Simulation summary

r2SCAN+rVV10 gives BaBe2As2 (I4/mmm) a crystallographic density Dx of 5.18 g/cc, an energy above the lowest-energy combination of other phases of -82 meV/atom and a cohesive energy per atom of 4.02 eV atom⁻¹. DFT-r2SCAN gives cubic Mg3Sc (I-43m) a crystallographic density Dx of 2.10 g/cc, an energy above the lowest-energy combination of other phases of 47 meV/atom and a Fermi-level density of states of 0.65 per eV per atom. DFT (LDA) predicts that orthorhombic Hg2CuPt2 (Cmmm) has a crystallographic density Dx of 17.58 g/cc and a Fermi-level density of states of 0.35 per eV per atom. r2SCAN+U+rVV10 predicts that Cu17Al16Si4O42 (Cm) has a crystallographic density Dx of 4.74 g/cc, an energy above the lowest-energy combination of other phases of 34 meV/atom and a Fermi-level density of states of 0.11 per eV per atom. DFT-r2SCAN gives RbZr2N3 (P63/mmc) (no spin) a crystallographic density Dx of 5.78 g/cc and a cohesive energy per atom of 5.92 eV atom⁻¹. DFT-r2SCAN predicts that orthorhombic CuRb2Sb (Cmcm) has a crystallographic density Dx of 4.07 g/cc, an energy above the lowest-energy combination of other phases of 17 meV/atom and a cohesive energy per atom of 2.37 eV atom⁻¹. r2SCAN+rVV10 predicts that hexagonal Bi4Sn3Th8Sr4Sb5 (P6_3mc) has a crystallographic density Dx of 7.90 g/cc, an energy above the lowest-energy combination of other phases of 81 meV/atom, a cohesive energy per atom of 4.82 eV atom⁻¹ and a Fermi-level density of states of 0.23 per eV per atom. DFT-r2SCAN predicts that La3Ru (Pnma) has a crystallographic density Dx of 6.90 g/cc, an energy above the lowest-energy combination of other phases of 25 meV/atom, a cohesive energy per atom of 4.77 eV atom⁻¹ and a Fermi-level density of states of 1.04 per eV per atom.